a regular C-C bond with added O near the interface of SiO2 on the polar faces of 4H-SiC (model 4), 1.1 Å into the 4H-SiC from interface 1, the Si face, (0001), of 4H-SiC against SiO2 / DFT-r2SCAN (remark: one site in one model; a metastable level in HSE06; the passivant doesn't stay bonded at the defect; the defect moves or rebonds away from this site; includes a wider rearrangement of the stack; the same calculation in HSE06 missed its lab check) / transition level above valence band of 4H-SiC (+2/+1): 0.60 eV / transition level above valence band of 4H-SiC (+1/0): 0.41 eV